{"compound": "V10Mo(001)", "space_group": "C2/m", "system": "11.2-Å-thick slab", "method": "HISS", "remark": "doubtful: it includes the strain energy of another functional's geometry", "E_surf [J m⁻²]": 3.06}
{"compound": "Y2PbTe4(001)", "space_group": "C2/m", "system": "13.6-Å-thick slab", "method": "PBEsol", "E_surf [J m⁻²]": 0.63}
{"compound": "Zr2CoSi2", "space_group": "C2/m", "system": "(010) surface, 5.8 Å film", "method": "HSE12s", "remark": "doubtful: it includes the strain energy of another functional's geometry", "E_surf [J m⁻²]": 2.62}
{"compound": "Sr2LaF8(001)", "space_group": "Immm", "system": "6.1-Å-thick slab", "method": "PBEsol", "E_surf [J m⁻²]": 0.64}
{"compound": "Fe6CoPd5(001)", "space_group": "Immm", "system": "16.8-Å-thick slab", "method": "r2SCAN", "E_surf [J m⁻²]": 1.83}
{"compound": "AgAlS2(100)", "space_group": "Pna2_1", "system": "6.6-Å-thick slab", "method": "r2SCAN+D4", "E_surf [J m⁻²]": 0.42}
{"compound": "BaCaZn(110)", "space_group": "P4/mmm", "system": "5.5-Å-thick slab", "method": "PET-OMAD-S (machine-learned potential)", "E_surf [J m⁻²]": 0.34}
{"compound": "Ti3Rh", "space_group": "Cmcm", "system": "(001) surface, 4.4 Å film", "method": "PET-OMAD-S (machine-learned potential)", "E_surf [J m⁻²]": 1.93}
{"compound": "CaIrInGa2Al", "space_group": "Pmma", "system": "(001) surface, 7.1 Å film", "method": "PBEsol", "E_surf [J m⁻²]": 1.09}
{"compound": "TiPd5Cu2(100)", "space_group": "I4/mmm", "system": "5.9-Å-thick slab", "method": "PBEsol", "E_surf [J m⁻²]": 2.03}
{"compound": "RbO3(010)", "space_group": "P2_1/c", "system": "8.5-Å-thick slab", "method": "r2SCAN", "remark": "doubtful: it includes the strain energy of another functional's geometry", "E_surf [J m⁻²]": 0.16}
{"compound": "Al2O3(001)", "space_group": "P2_1/c", "system": "7.5-Å-thick slab", "method": "HSE06", "E_surf [J m⁻²]": 1.24, "experiment": "Al2O3 (phase not stated): mean surface energy 0.905 J/m² (polycrystal)"}
{"compound": "TiMn2O6", "space_group": "P-31m", "system": "(10-10) surface, 4.1 Å film", "method": "PBEsol+U", "remark": "not the ground state; doubtful: it includes the strain energy of another functional's geometry", "E_surf [J m⁻²]": 2.36}
{"compound": "Y3GeTe2(010)", "space_group": "C2/m", "system": "12.7-Å-thick slab", "method": "HSE06", "remark": "doubtful: it includes the strain energy of another functional's geometry", "E_surf [J m⁻²]": 1.38}
{"compound": "Pd2NiAu(10-10)", "space_group": "R-3m", "system": "7.9-Å-thick slab", "method": "PBEsol", "E_surf [J m⁻²]": 1.67}
{"compound": "NbNi2Al(11-20)", "space_group": "P6_3/mmc", "system": "10.0-Å-thick slab", "method": "HSE06", "remark": "doubtful: it includes the strain energy of another functional's geometry", "E_surf [J m⁻²]": 2.46}
{"compound": "La3NiSn(10-10)", "space_group": "P6_3/mmc", "system": "19.2-Å-thick slab", "method": "MACE-MPA-0 (machine-learned potential)", "E_surf [J m⁻²]": 0.46}
{"compound": "MgScPtAu(110)", "space_group": "F-43m", "system": "9.2-Å-thick slab", "method": "MS0", "remark": "doubtful: it includes the strain energy of another functional's geometry", "E_surf [J m⁻²]": 1.28}
{"compound": "InGaNAs(11-20)", "space_group": "P3m1", "system": "5.6-Å-thick slab", "method": "PBEsol", "E_surf [J m⁻²]": 0.70}
{"compound": "Rb2Cd2OSe2", "space_group": "C2/m", "system": "(010) surface, 10.6 Å film", "method": "r2SCAN", "E_surf [J m⁻²]": 0.46}
{"compound": "Rb3TaSe2Po2", "space_group": "Fmm2", "system": "(110) surface, 8.5 Å film", "method": "HSE06", "E_surf [J m⁻²]": 0.14}
{"compound": "InAl2P2As(010)", "space_group": "Cm", "system": "8.0-Å-thick slab", "method": "PET-OMat-S (machine-learned potential)", "E_surf [J m⁻²]": 0.71}
{"compound": "HfAu5", "space_group": "Cmmm", "system": "(010) surface, 18.1 Å film", "method": "PBEsol", "E_surf [J m⁻²]": 1.11}
{"compound": "CaAlSiH(11-20)", "space_group": "P3m1", "system": "4.1-Å-thick slab", "method": "PBEsol", "E_surf [J m⁻²]": 1.06}
{"compound": "Ag2Te2Se", "space_group": "C2/m", "system": "(001) surface, 17.1 Å film", "method": "LDA", "remark": "doubtful: it includes the strain energy of another functional's geometry", "E_surf [J m⁻²]": 0.57}
{"compound": "TaPt(110)", "space_group": "P4/mmm", "system": "17.8-Å-thick slab", "method": "PBEsol", "E_surf [J m⁻²]": 2.88}
{"compound": "TaAuAg(110)", "space_group": "P4/nmm", "system": "8.1-Å-thick slab", "method": "PET-MAD-S 1.6 (machine-learned potential)", "E_surf [J m⁻²]": 1.70}
{"compound": "PbClBr(010)", "space_group": "Pnma", "system": "9.1-Å-thick slab", "method": "r2SCAN+SOC", "remark": "doubtful: it includes the strain energy of another functional's geometry", "E_surf [J m⁻²]": 0.12}
{"compound": "tetragonal scheelite BiVO4(101)", "space_group": "I4_1/a", "system": "14.0-Å-thick slab", "method": "r2SCAN+D3(BJ)-ATM", "E_surf [J m⁻²]": 0.57}
{"compound": "PbBrI(001)", "space_group": "Pnma", "system": "10.6-Å-thick slab", "method": "PET-MAD-S 1.6+D3(BJ) (machine-learned potential)", "remark": "doubtful: the cell's symmetry or starting geometry may have kept it from a lower structure", "E_surf [J m⁻²]": 0.35}
{"compound": "AuAl(0001)", "space_group": "P6_3/mcm", "system": "9.5-Å-thick slab", "method": "vdW-DF2", "remark": "doubtful: it includes the strain energy of another functional's geometry", "E_surf [J m⁻²]": 0.52}
{"compound": "Ga3Al2P3Sb2(11-20)", "space_group": "R3m", "system": "6.1-Å-thick slab", "method": "PBEsol", "E_surf [J m⁻²]": 0.68}